Simulation summary

formula & symmetry & method & result \\
\hline
C$_{26}$H$_{42}$Si$_2$ & P-1 & r2SCAN+rVV10 & mean Bader charge on carbon atoms -0.20 e \\
Ca$_2$LaPd & Cmcm & r²SCAN & mean Bader charge on lanthanum atoms 0.14 e \\
TiV$_6$Sn$_6$ & P6/mmm & r²SCAN & mean Bader charge on titanium atoms 1.21 e; mean Bader charge on vanadium atoms 0.56 e; mean Bader charge on tin atoms -0.77 e \\
La$_5$Ag$_2$Sb & I4/mcm & r²SCAN & mean Bader charge on lanthanum atoms 1.00 e; mean Bader charge on silver atoms -1.55 e; mean Bader charge on antimony atoms -1.89 e \\
ScHf2Ti3 & P-62m & r²SCAN & mean Bader charge on titanium atoms 0.21 e \\
Ce$_3$Ir$_2$B$_2$N$_3$ & I4/mmm & r²SCAN & mean Bader charge on cerium atoms 1.79 e; mean Bader charge on iridium atoms -0.68 e; mean Bader charge on boron atoms 0.84 e; mean Bader charge on nitrogen atoms -1.89 e \\
HfTi$_5$ & Immm & r²SCAN & mean Bader charge on titanium atoms 0.07 e \\
CuCr4RhSe8 & F-43m & r²SCAN & mean Bader charge on copper atoms 0.49 e; mean Bader charge on chromium atoms 1.23 e; mean Bader charge on rhodium atoms 0.33 e; mean Bader charge on selenium atoms -0.72 e \\
Sr4ZnSn & P-1 & r²SCAN & mean Bader charge on strontium atoms 1.12 e; mean Bader charge on zinc atoms -1.83 e; mean Bader charge on tin atoms -2.64 e \\
CaCoC$_2$ & Amm2 & r²SCAN & mean Bader charge on calcium atoms 1.45 e; mean Bader charge on cobalt atoms 0.32 e; mean Bader charge on carbon atoms -0.89 e \\
EuBrCl$_2$ & Pm & r2SCAN+rVV10 & mean Bader charge on europium atoms 1.93 e; mean Bader charge on bromine atoms -0.56 e; mean Bader charge on chlorine atoms -0.69 e \\
ZrTi5 & Cmmm & r²SCAN & mean Bader charge on zirconium atoms -0.31 e; mean Bader charge on titanium atoms 0.13 e \\